First-principles data

formula, method, result
"germanium atom migrating via Si⁰–C–O, where carbon replaces Si²⁺, in model B of the +4.0%-strained Si(001)–SiO₂ interface (entry no. 12, Si–Si distance 2.34 Å, Si–O–Si angle 138°)", PET-MAD (a learned potential), formation energy with respect to the atom in crystalline silicon 2.86 eV; E_final − E_initial for the jump -2.88 eV
Σ3(112) copper boundary with S inserted in cavity 1 and its tight-site atom replaced by S, r²SCAN, E_seg per defect -0.37 eV; grain boundary excess volume 2.27 Å
Σ13(510) GB in Mo, "r²SCAN (VASP, on a learned potential's structure, cutoff ev: 450, mesh ang: 32, semicore: True)", γGB 1.962 J/m²
"interstitial S in the amorphous film of an a-Ti₀.₅₀Si₀.₅₀/Si contact (site 3, 1 Ti and 4 Si neighbors, sample 6)", r²SCAN, dopant-induced volume change ΔV 12.6 Å3; residual ΔE after dopant removal 0.00046 eV; size of the volume change retained after the dopant is taken out 0.0099 Å3
"atom of gallium migrating along Si(0)–Si(II)–O at the model A (001) Si–SiO₂ interface (entry 32, 2.36 Å Si–Si bond, 142° Si–O–Si angle)", HSE06, formation energy with respect to the atom in crystalline silicon 2.70 eV; E_final − E_initial for the jump -1.80 eV; energy barrier for the hop 0.22 eV
O on Fe(110) under +3% strain, "r²SCAN (our DFT code, four layers)", adsorption energy of atomic oxygen at 1/4 monolayer coverage -3.76 eV
"sample 11 of the contact of amorphous Ti₀.₅₀Si₀.₅₀ on silicon with Si replaced by P at plane 5, site 1 (4 Si neighbours)", r²SCAN, dopant-induced volume change ΔV -0.905 Å3; residual ΔE after dopant removal 0.00082 eV; size of the volume change retained after the dopant is taken out 0.060 Å3
"sample 5 of the contact of amorphous Ti₀.₅₀Si₀.₅₀ on silicon with Si replaced by B at plane 4, site 1 (4 Si neighbours)", "r²SCAN (our DFT code, on VASP's structure, k points: 4)", ΔE_seg (bulk reference) -0.93 eV; change in n-type Schottky barrier height 0.600 eV
"Si⁰–Si²⁺–O diffusion pathway for oxygen at the interface between (001) silicon and SiO₂ (charge state +1, model B, entry 35: Si–Si = 2.42 Å, Si–O–Si = 145°)", HSE06, E_f (relative to the atom in c-Si and the same-charge host) -1.59 eV; E_final − E_initial for the jump 5.98 eV; energy barrier for the hop 6.69 eV
oxygen adsorbed on a single atomic layer of rhodium on ruthenium (0001) after a dose of 30 langmuir of O₂ at 200 kelvin, "kinetic Monte Carlo on BEEF-vdW (VASP, hop ceiling: 10)", oxygen coverage 0.34 ML
"Ga for Si in plane 3 (site 3, with 4 Si as neighbours) at a contact of amorphous Ni0.50Si0.50 on Si, sample 4", "HSE06 (VASP, unrelaxed, k points: 4)", ΔE_seg (bulk reference) -0.33 eV; change in n-type Schottky barrier height 0.423 eV
Σ3(111) twin boundary in cobalt with nitrogen replacing the host atom at the small-volume site in a 4-fold supercell, r²SCAN, E_seg per defect 0.82 eV; γGB 0.76 J/m²; grain boundary excess volume 0.537 Å; grain boundary specific resistivity 0.9 fΩ m²